DFT results

When amorphous Sb38Ag6Se36Te20 is calculated with r2SCAN+rVV10 (remark: a learned potential made the glass), the mass density (ρ) is 5.617 g/cm³, the modulus of elasticity in tension is 21.1 GPa, the mean coordination number ⟨r⟩ is 2.90, the bond length averaged over all bonds is 2.752 Å and the ΔE_f is -0.0981 eV/atom.
We ran r2SCAN with HSE06's shift on a-Sb-Se (40 at.% Se, balance Sb) (remark: a learned potential made the glass; this method failed a lab check: Tauc gap, between like materials) and found that its theoretical band gap energy by the Tauc method is 0.397 eV.
When a-Si-C-N (7 at.% C and 7 at.% N, balance Si, mass density 2.292 g cm⁻³) is calculated with r2SCAN+rVV10 (remark: a learned potential made the glass), the modulus of elasticity in tension is 117 GPa, the bond length averaged over all bonds is 2.254 Å, the ΔE_f is 0.177 eV/atom and the pressure is -3.0 GPa.
When a-Te0.79Ge0.21 is calculated with r2SCAN+rVV10 (remark: a learned potential made the glass), the modulus of elasticity in tension is 20.0 GPa, the mean coordination number ⟨r⟩ is 2.56, the bond length averaged over all bonds is 2.719 Å and the ΔE_f is 0.0829 eV/atom.
We ran r²SCAN on Fe0.76B0.14C0.1 amorphous alloy (remark: a learned potential made the glass) and found that its mass density (ρ) is 7.312 g/cm³, its mean coordination number ⟨r⟩ is 11.9, its bond length averaged over all bonds is 2.449 Å and its ΔE_f is 0.102 eV/atom.
We ran r²SCAN on a-Si0.43Y0.37Al0.2O1.71 (remark: a learned potential made the glass) and found that its formation energy E_f is -3.284 eV/atom.
When a-Sn0.48Ge0.2In0.16Zn0.16O1.76 is calculated with r2SCAN with HSE06's shift (remark: a learned potential made the glass), the RI at 633 nm is 2.012.
We ran r²SCAN on a-Zn0.65Sn0.15In0.13Ga0.07O1.25 (remark: a learned potential made the glass) and found that its static dielectric constant is 13.7.
When a-Te0.81As0.19 is calculated with a learned potential, the mass density (ρ) is 5.685 g/cm³, the number density of atoms is 29.12 atoms/nm³ and the average coordination is 2.562.
When a-C-B-N (30 at.% B and 30 at.% N, balance C, mass density 3.372 g cm⁻³) is calculated with r2SCAN+rVV10 (remark: a learned potential made the glass), the modulus of elasticity in tension is 691 GPa, the mean coordination number ⟨r⟩ is 3.78, the bond length averaged over all bonds is 1.521 Å, the ΔE_f is -0.00360 eV/atom and the pressure is 32 GPa.
We ran r2SCAN+rVV10 on a-Te0.49Ge0.35As0.16 (remark: a learned potential made the glass) and found that its mass density (ρ) is 5.380 g/cm³, its modulus of elasticity in tension is 27.2 GPa, its mean coordination number ⟨r⟩ is 2.93, its bond length averaged over all bonds is 2.649 Å and its ΔE_f is 0.0689 eV/atom.
We ran r2SCAN with HSE06's shift on amorphous Hf53La38Zr9 oxide (remark: a learned potential made the glass) and found that its theoretical band gap energy by the Tauc method is 5.46 eV and its RI at 633 nm is 2.079.